Cs₂HgSnTe₄ (100) surface in I-42m, 9.0 Å film by HISS -> electron affinity 3.57 eV
NpSeO₅ in P2₁/m, nanosheet, 1 layer by rVV10 (remark: doubtful: the cells may be in different spin or electronic states, so their differences needn't come from the stated change) -> mean distance to the nearest neighbour 1.752 Å, height between the outermost atoms 3.304 Å, lattice constant a 4.309 Å, lattice constant b 9.592 Å
La₆CO₅ (010) surface in C2/m, 10.9 Å film by DFT-HSE06 -> density of states within about 0.2 eV of the Fermi level 0.494 states/eV per atom
V₃Pd₆CuAg₂ in Cmmm by PBEsol+DMFT -> largest lasting moment of a d shell in the paramagnet 0.862 μB, largest instantaneous moment of a d shell 2.140 μB, mass enhancement of the quasiparticles 1.573
Bi₆Se₄S₂Te₃ in Cm by rev-vdW-DF2 -> volume 30.2 Å³/atom
FePS in P21/c, Si substituting for P, 12.5% Si by r2SCAN+rVV10 -> theoretical widest gap near the Fermi level 0.246 eV, theoretical gap between filled and empty levels 0.246 eV; vs expt.: undoped FePS (arsenopyrite type, P21/c): band gap 0.25 eV (ceramic, thermal gap, from resistivity above 500 K, resistivity vs temperature)
UNi₄Zn in F-43m, copper-for-nickel substitution, 1 in 16 by DFT-HSE06 -> density of states within about 0.4 eV of the Fermi level 0.663 states/eV per atom
Pd₇SnGe₂ (100) surface in I4/mmm, 4.0 Å film by HISS (remark: doubtful: it includes the strain energy of another functional's geometry) -> surface energy 1.27 J/m2